Simulation summary

Zr4Ni2S [C2/m]
functional: DFT (r2SCAN)
elastic constant (C11): 159 GPa
elastic constant (C12): 108 GPa
elastic constant (C13): 109 GPa
elastic constant (C22): 219 GPa
elastic constant (C23): 89.0 GPa
elastic constant (C33): 206 GPa

Ba3Sr2Si2N6 [C2/c]
functional: DFT (r2SCAN)
elastic constant (C44): 41.2 GPa
elastic constant (C55): 38.3 GPa
elastic constant (C66): 33.4 GPa
elastic constant (C15): 1.0 GPa
elastic constant (C25): -8.4 GPa
elastic constant (C35): -8.0 GPa

Ba2V(BO3)2 [C2/m]
functional: r2SCAN+U
elastic constant (C11): 245 GPa
elastic constant (C12): 88.5 GPa
elastic constant (C13): 39.5 GPa
elastic constant (C22): 238 GPa
elastic constant (C23): 64.6 GPa
elastic constant (C33): 97.8 GPa

Na6Cu9(PO4)8 [P-1]
functional: DFT (r2SCAN)
elastic constant (C24): -3.4 GPa
elastic constant (C25): 7.9 GPa
elastic constant (C26): 2.1 GPa
elastic constant (C34): -1.9 GPa
elastic constant (C35): 9.8 GPa
elastic constant (C36): 6.2 GPa

Y3InTe2 [Immm]
functional: r2SCAN+rVV10
elastic constant (C11): 92.5 GPa
elastic constant (C12): 15.4 GPa
elastic constant (C13): 65.6 GPa
elastic constant (C22): 157 GPa
elastic constant (C23): 15.8 GPa
elastic constant (C33): 105 GPa

Hg3O2Cl2 [P21/c]
functional: DFT (r2SCAN)
elastic constant (C46): -3.2 GPa

Zr2CuGa3 [Cm]
functional: DFT (r2SCAN)
elastic constant (C44): 101 GPa
elastic constant (C55): 63.3 GPa
elastic constant (C66): 93.7 GPa
elastic constant (C15): -1.1 GPa
elastic constant (C25): 11.3 GPa
elastic constant (C35): -2.1 GPa

Mg2FeTaO6 [R3]
functional: r2SCAN+U
elastic constant (C11): 322 GPa
elastic constant (C12): 132 GPa
elastic constant (C13): 105 GPa
elastic constant (C33): 290 GPa
elastic constant (C44): 83.3 GPa
elastic constant (C14): 15.5 GPa

RuRh2Ge4 [C2/m]
functional: DFT (r2SCAN)
elastic constant (C46): -1.8 GPa

Mg3CoAl3Si2 [P-62m]
functional: DFT (r2SCAN)
elastic constant (C11): 149 GPa
elastic constant (C12): 41.9 GPa
elastic constant (C13): 77.2 GPa
elastic constant (C33): 83.1 GPa
elastic constant (C44): 66.8 GPa

C12H23NO6 [P1]
functional: r2SCAN+rVV10
elastic constant (C11): 17.9 GPa
elastic constant (C12): 9.9 GPa
elastic constant (C13): 8.9 GPa
elastic constant (C22): 23.1 GPa
elastic constant (C23): 6.6 GPa
elastic constant (C33): 22.4 GPa

Ca2Pd2Zn [Immm]
functional: DFT (r2SCAN)
elastic constant (C44): 20.2 GPa
elastic constant (C55): 23.8 GPa
elastic constant (C66): 39.3 GPa

Ba2P2TeO9 [P-1]
functional: DFT (r2SCAN)
elastic constant (C11): 104 GPa
elastic constant (C12): 25.8 GPa
elastic constant (C13): 34.4 GPa
elastic constant (C22): 116 GPa
elastic constant (C23): 34.2 GPa
elastic constant (C33): 82.3 GPa

Mg4AgAu5 [P4/mmm]
functional: DFT (r2SCAN)
elastic constant (C11): 111 GPa
elastic constant (C12): 89.0 GPa
elastic constant (C13): 92.3 GPa
elastic constant (C33): 109 GPa
elastic constant (C44): 57.0 GPa
elastic constant (C66): 55.4 GPa

CaPtZn [P-62m]
functional: DFT (r2SCAN)
elastic constant (C11): 118 GPa
elastic constant (C12): 57.0 GPa
elastic constant (C13): 71.6 GPa
elastic constant (C33): 126 GPa
elastic constant (C44): 45.8 GPa

Ca3F7 [C2/m]
functional: DFT (r2SCAN)
elastic constant (C44): 40.0 GPa
elastic constant (C55): 44.3 GPa
elastic constant (C66): 38.2 GPa
elastic constant (C15): 12.6 GPa
elastic constant (C25): -1.9 GPa
elastic constant (C35): 22.5 GPa